- Ba₄SbBr₅ in C2/m, no. 12, (110)-oriented surface, 9.5-Å-thick slab: DFT-LDA E_vac − E_CBM 2.93 eV
- Mg4Au2Zn in R-3m, neutral Au vacancy, 28-atom cell: r2SCAN+D3(BJ) D(E) averaged from about 0.4 eV below to about 0.4 eV above E_F 0.307 states/eV per atom
- MgB₂S₄ in I4/m, no. 87, neutral V_{Mg}, supercell of 56 atoms: r2SCAN+D3(BJ)-ATM (remark: doubtful) total magnetic moment per cell 0.500 μB, maximum local spin moment 0.056 μB
- Tl₂ZrBr₆ in R-3, no. 148, atomically thin sheet, 2-layer: r2SCAN+rVV10 E_vac − E_CBM 4.01 eV
- ErCuSi in P6₃/mmc, no. 194, neutral Si_{Cu}, supercell of 24 atoms: r2SCAN meta-GGA (remark: doubtful: the cells may be in different spin or electronic states, so their differences needn't come from the stated change) D(E) averaged from about 0.4 eV below to about 0.4 eV above E_F 1.131 states/eV per atom, spin polarization ratio near the Fermi energy -63.96 %, total magnetic moment per cell 23.87 μB, maximum local spin moment 2.889 μB
- Ag₂CdSnSe₄ in Pm, no. 6, In_{Cd}, 1 in every 4 substituted: PET-OMAD-S (machine-learned potential) substitution energy -0.43 eV
- AgSbS in Pnma, no. 62, (100)-oriented surface, 6.2-Å-thick slab: HSE06 hybrid DFT calculated VBM–CBM gap 0.98 eV
- Al2Ge2O7 in P21/m, In substituting for Ge (site 1 of 2), 1 in 8: DFT-LDA total magnetic moment per cell 1 μB, maximum local spin moment 0.274 μB
- InGa₃Al₂As₆ in C2, no. 5: DD-r2SCANH calculated width of the largest electronic gap close to E_F 1.809 eV, calculated highest occupied to lowest unoccupied eigenvalue gap 1.809 eV
- Na2SrO2 in P-3m1: r2SCAN meta-GGA cell volume per atom 15.0 A^3/atom
- LuH₂Br in R-3m, no. 166: r2SCAN+D4+SOC cell volume per atom 14.6 A^3/atom
- MgCdSe₂ in R-3m, no. 166, (11-20)-oriented surface, 3.9-Å-thick slab: r2SCAN meta-GGA E_vac − E_CBM 3.92 eV